Calculated properties

near-interface dangling-bond defect on a Si atom bonded to three O atoms, in SiO2 on the polar (0001)/(000-1) surfaces of 4H-SiC, 4.6 Å into the amorphous SiO2 from interface 1, the Si face, (0001), of 4H-SiC against SiO2, total charge 0, reaction: Si-F + H2O → Si-OH + HF
functional: HSE06
remark: one path at one site in one model; the bonds that change differ from those named; an end point may not be fully relaxed; not checked against measurements
E_IS − [E(neutral passivated site) + E(H2O, gas)]: -0.07 eV
TS energy vs. isolated neutral passivated site + H2O(g): 1.51 eV
FS energy vs. lone neutral passivated center and H2O(g): 0.30 eV

the gas-phase dissociative electron attachment e⁻ + HNEtMe → NHEt + CH3⁻, parent molecule: ethylmethylamine
functional: CCSD(T)//ωB97X-D3(BJ)
remark: not checked against measurements
thermochemical threshold at 0 K: 3.36 eV

diamond cubic Si [Fd-3m], Zn on Si's site next to Zn on Si's site, charge -1, spin 1/2, about C2h symmetry, nucleus: Si with 4 Si at 2.35 to 2.36 Å, 3.81 Å from the atom with the most spin, mean of 4 alike
functional: r2SCAN on HSE06 geometries
remark: probably depends on the cell's size; the isotropic part lacks core polarization
²⁹Si Fermi contact term: -7.02 MHz
axial component b of the ²⁹Si hyperfine tensor (A∥ = a + 2b): -2.50 MHz

W on In's site with added H near the interface of amorphous Al2O3 on amorphous In3GaZn2O8, 2.5 Å into the amorphous In3GaZn2O8 from interface 1
functional: HSE06
remark: one site in one model
total spin magnetization in charge state +1: 1 μB
maximum Hirshfeld spin moment on a single atom (W), charge state +1: 0.78 μB

non-crystalline Ga-Zn oxide of metal composition Ga:Zn = 5:1, O atom (bonded to 3 Ga; 3.48 Å from the defect) at an O vacancy (charge 0; the missing O was bonded to 3 Ga; nearest metals Ga at 1.4 Å, Ga at 1.5 Å, Ga at 2.1 Å, Ga at 3.2 Å and Ga at 3.3 Å)
functional: r2SCAN
remark: not checked against measurements; a learned potential made the glass; with the core hole its sign may differ
O 1s XPS binding energy shift (initial-state approximation) referenced to the mean of all O sites in the defect-free film: -0.41 eV
initial-state ΔBE(O 1s) vs. the same atom without the defect: -0.20 eV

gaseous MoO2(OSi(OSiH3)3)Br
functional: ωB97X-D3(BJ)
electric dipole magnitude: 2.37 D

PtCl(CO)2 + CH3Cl abstraction channel of the gas-phase PtCl2(CO)2 + CH3 reaction
functional: ωB97M-V//ωB97X-D3(BJ)
Eckart tunneling correction factor for the highest transition state at 100 °C: 1.2
Eckart tunneling correction factor for the highest transition state at 200 °C: 1.1
Eckart tunneling correction factor for the highest transition state at 300 °C: 1.1
Eckart tunneling correction factor for the highest transition state at 400 °C: 1.1

corundum (alumina), F_O–V_Al pair, charge -1, spin 1/2, about C1 symmetry, nucleus: Al with 6 O at 1.82 to 2.01 Å, 1.87 Å from the atom with the most spin
functional: PBEsol on HSE06 geometries
²⁷Al quadrupolar coupling constant: -2.06 MHz
integrated spin magnetization in the atom's Voronoi volume: -0.003 electrons

3C-gallium phosphide, Ga_i, charge 0, spin 1/2, about Cs symmetry, nucleus: P with 4 Ga at 2.33 to 2.36 Å, 5.16 Å from the atom with the most spin
functional: HSE06
remark: this charge is never the stable one; the state is in doubt; the isotropic part lacks core polarization
³¹P principal hyperfine coupling constant (smallest in magnitude): 48.3 MHz
middle principal phosphorus-31 HFC value by magnitude: 48.3 MHz
³¹P HFC A_zz (principal value of largest magnitude): 60.5 MHz

rhodium deposition on a Rh(111) substrate by thermal ALD with sequential Rh(CpEt)(CO)2 and HCOOH exposures, doses: 10 Pa for 2 s then 100 Pa for 10 s, with 5 s purges
functional: a mean-field microkinetic model on r2SCAN+rVV10//rev-vdW-DF2 (worse than guessing on published processes)
remark: this model missed its lab check; the model has no sink for the precursor's carbon, so any that stays limits growth; the slab's lower magnetic state isn't used; no growth of Rh, with solid C favoured; that may be false, as this functional puts deposition too far uphill; not yet steady
net number of Rh atoms deposited per unit area per cycle at 100 °C: 0.00 atoms/nm²

gas-phase dissociative ionization e⁻ + TeMe(CF3) → Te(CF3)⁺ + CH3 + 2 e⁻
functional: r2SCAN-D4//ωB97X-D3(BJ)
remark: not checked against measurements
thermochemical threshold at 0 K: 11.31 eV

3C-silicon carbide, P_Si, defect charge +1, concentration 1e20 cm⁻³, carrier-phonon scattering not included
functional: r2SCAN + T-matrix and Boltzmann transport
remark: this method missed its lab check on dopants that give free carriers; the defect's scattering is probably a little low
phonon thermal conductivity at 200 K: 890 W/(m·K)
phonon thermal conductivity at 400 K: 328 W/(m·K)
phonon thermal conductivity at 600 K: 201 W/(m·K)

amorphous InGaZnO4 quenched at 270 K/ps, O atom (bonded to 1 In and 2 Ga; 3.28 Å from the defect) at interstitial H (charge +1; as a hydroxyl; nearest metals Zn at 2.3 Å, Zn at 2.4 Å, Ga at 2.5 Å, Ga at 2.8 Å and In at 3.2 Å)
functional: LAK on r2SCAN geometries
remark: such values missed their lab check; a learned potential made the glass
¹⁷O quadrupolar coupling constant C_Q: 5.03 MHz

polar orthorhombic zirconia, F_O, 4a site, nearest neighbours 3 Zr + 1 O, d_avg = 2.23 Å
functional: DD-RSH-CAM
remark: a further charge may be stable; this method missed its lab check
most positive stable charge: 1 e
lowest stable charge state: 0.00 e

CH adsorbed on Si/Ti-terminated Ti5Si3(0001), surface cell area 1.44 nm²
functional: rev-vdW-DF2
remark: the program warned about an electronic state
Φ at 0.7 adsorbates per nm²: 4.47 eV
mean atoms-in-molecules (Bader) net charge per adsorbate at 0.7 per square nanometre: -1.40 e
Φ at 2.8 adsorbates per nm²: 4.21 eV
mean atoms-in-molecules (Bader) net charge per adsorbate at 2.8 per square nanometre: -1.50 e
Φ at 4.2 adsorbates per nm²: 4.04 eV
mean atoms-in-molecules (Bader) net charge per adsorbate at 4.2 per square nanometre: -1.57 e

the gas-phase dissociative ionization e⁻ + InMe2(SiMe3) → InMe2 + SiMe3⁺ + 2 e⁻
functional: r2SCAN-D4//ωB97X-D3(BJ)
remark: not checked against measurements
thermochemical threshold at 0 K: 8.70 eV

amorphous InGaZnO_x (In/Ga/Zn molar ratio 2/3/1), O atom (bonded to 3 In and 1 Zn; 3.34 Å from the defect) at an O vacancy (charge +2; the missing O was bonded to 1 In and 2 Ga; nearest metals Ga at 2.2 Å, In at 2.3 Å, Ga at 2.4 Å, Ga at 3.4 Å and Zn at 3.5 Å)
functional: r2SCAN
remark: not checked against measurements; a learned potential made the glass; without the cell's charged background, about 0.2 eV higher per unit of positive charge; with the core hole its sign may differ
O 1s XPS binding energy shift (initial-state approximation) referenced to the mean of all O sites in the defect-free film: 0.89 eV
initial-state ΔBE(O 1s) vs. the same atom without the defect: 0.32 eV

the Σ17 (334)[1-10] symmetric tilt grain boundary in bcc Ta
functional: r2SCAN + Landauer transport
remark: this method missed its lab check; may include another fault beside the boundary; a lower structure may exist; may not be converged
RA product: 0.657 fΩ m²
electron reflection coefficient R (mean): 53.0 %
areal Landauer conductance: 0.8073 ×10¹⁵ S/m²

iridium (Ir) [Fm-3m], substitutional Ti-Ti pair on Ir sites, separated by 4.73 Å, their lattice sites by 4.72 Å, 2 host atoms adjacent to both, 108-site supercell
functional: r2SCAN
remark: this method missed its lab check on indium's pairs in Cu and Ag; the interaction reaches far, so further shells and periodic images may matter
binding energy E_b (positive values indicate an attractive interaction): -0.115 eV

H⁺ dissociation from aqueous [MoO3(H3SiO4)]⁻ to form [MoO3(H2SiO4)]²⁻, ligand, in any protonation state: silicate
functional: DLPNO-CCSD(T)/CBS//B3LYP-D4 plus ωB97M-V/SMD solvation with no outer waters and a literature proton hydration energy
remark: the same calculation in ωB97M-V/SMD missed its lab check; the method's mean absolute error on like measurements is 4.4 log units
pK_a at 25 °C: 16.5

the reaction SiBr* + H* → HBr* + Si* on Mo(321)
functional: harmonic transition-state theory on optB88-vdW//rev-vdW-DF2
remark: the same calculation in rev-vdW-DF2 missed its lab check on barriers; probably too high; only an estimate, as no saddle converged
base-10 logarithm of the per-site forward rate constant in s⁻¹ at 200 °C and unit coverages: -7.2
base-10 logarithm of the per-site forward rate constant in s⁻¹ at 300 °C and unit coverages: -3.4
base-10 logarithm of the per-site forward rate constant in s⁻¹ at 400 °C and unit coverages: -0.7
log10 of the backward rate constant in site⁻¹ s⁻¹ at 300 °C and unit coverages: 1.8

β-Si3N4(0001) surface with 6.0 NH2 and 6.0 NH groups per nm², etch step (*N)2(*NH)Si(NH2) + HF(g) + NH3(g) → (*N)2SiF(NH2)···*NH2 + NH3(g) (HF adding across the Si-N back bond (to *NH), with NH3 as the proton's relay), 1.50 nm² surface cell
functional: RPBE//r2SCAN+rVV10
remark: r2SCAN+rVV10 missed its lab check on barriers; a lower path may exist
E(TS) − E(adsorbed state): 1.77 eV
E_TS relative to the separated reactants: 1.14 eV
activation energy of the reverse reaction, measured from an intermediate: 1.11 eV
effective barrier including desorption, defined as the largest rise from any state to a later state: 1.81 eV

β-gallium oxide [C2/m], V_Ga, charge -1, spin 1, on the Ga site with 4 O at a mean 1.84 Å, about C2h symmetry, nucleus: O with 2 Ga at 1.97 to 1.98 Å, with the most spin, mean of 2 alike
functional: HSE06
¹⁷O A-tensor eigenvalue of smallest magnitude: 43.4 MHz
principal component of A(¹⁷O) with the second-largest magnitude: 44.6 MHz
¹⁷O principal hyperfine coupling constant (largest in magnitude): -159 MHz
core spin-polarisation contribution to A_iso(¹⁷O): 58.0 MHz

gas-phase reaction InMe2(StBu) → InMe2 + StBu
functional: ωB97M(2)//PBE0-D3(BJ)
remark: not checked against measurements
bond dissociation enthalpy (BDE) at 298 K: 315.9 kJ mol⁻¹

F-containing a-SiO2 with 5.5 HF/nm² adsorbed (rearranged structure), 1.45 nm² surface cell
functional: r2SCAN+rVV10
remark: a rebuilt layer, which a real surface needn't reach; one patch of a glass that a learned potential made
total number of ruptured back bonds in the cell: 9

YF3(010), reaction Y* + 3 F* + 2 Hhfac(g) → Y vacancy + YF(hfac)2(g) + 2 HF(g) at a top Y atom (originally bonded to 8 F), 1.66 nm² cell
functional: HSE06-D3(BJ)//r2SCAN+rVV10
remark: r2SCAN+rVV10 missed its lab check on which materials etch
overall reaction energy per atom removed: 4.55 eV

gas-phase ion-pair formation e⁻ + 1,3-C4F6 → CF2CFCFCF⁺ (rearranged) + F⁻ + e⁻, parent molecule: hexafluoro-1,3-butadiene
functional: PBE0-D3(BJ)//ωB97X-D3(BJ)
remark: not checked against measurements
thermochemical threshold at 0 K: 9.18 eV

gaseous chlorine trifluoride (ClF3), F atom (bonded to Cl; F-Cl 1.61 Å), free gas-phase molecule
functional: r2SCAN ΔSCF on r2SCAN+rVV10 geometries
F 1s XPS binding energy on the vacuum scale with single-line experimental calibration: 694.77 eV
F 1s binding energy shift relative to F bonded to H in gas-phase HF: 0.46 eV
initial-state term of ΔE_B(F 1s) relative to F attached to H in HF gas: 2.77 eV
final-state term of ΔBE(F 1s) vs. gas-phase HF (reference F bonded to H): -2.31 eV

Pt (111), bare, butanethiol adsorbed, 1.07 nm² periodic slab, gas held at 10 Pa
functional: transition-state theory on rev-vdW-DF2//r2SCAN+rVV10
remark: this method missed its lab check on desorption; its electronic state is in doubt
lg θ_eq for molecular adsorption at 250 °C, with no reactions considered: 0.0

amorphous HfO2 with 6.7 OH per nm², reaction Hf(MeCp)2Me(OMe) → Hf(MeCp)2(OMe)* + Me* (Hf(MeCp)2Me(OMe) = methoxo(methyl)bis(methylcyclopentadienyl)hafnium), 1.19 nm² cell
functional: r2SCAN+rVV10
remark: one patch of a glass that a learned potential made; other bonds change too
Bader charge on the reacting O atom in the transition state: -1.32 e
Bader charge on the reacting C atom in the transition state: -0.52 e

gas-phase dissociative electron attachment e⁻ + GaMe2(iPr) → GaMe2 + iPr⁻
functional: ωB97M-V//ωB97X-D3(BJ)
remark: not checked against measurements
thermochemical threshold at 0 K: 3.10 eV

amorphous InGaZnO_x (In/Ga/Zn molar ratio 2/1/2), O atom (neighbours Ga at 1.88 Å (which has 4 O), Zn at 2.07 Å (4 O), In at 2.25 Å (6 O), In at 2.37 Å (5 O); 2.31 Å from the defect) at an O vacancy (charge +2; the missing O was bonded to 2 In and 1 Zn; nearest metals In at 2.1 Å, In at 2.4 Å, Zn at 2.7 Å, Ga at 3.1 Å and Zn at 3.4 Å), broadening = 1 eV, energy calibrated to expt. ZnO peak
functional: r2SCAN with half a core hole
remark: such values missed their lab check; a learned potential made the glass
leading-edge position of the O K-edge XAS at σ_abs = 0.25 Mb: 530.98 eV
centroid energy of the O K-edge absorption spectrum between 528 and 548 eV: 538.33 eV
oxygen K-edge absorption peak energy (1st of 2 peaks): 534.3 eV
O K-edge XAS peak position (peak 2 of 2): 537.5 eV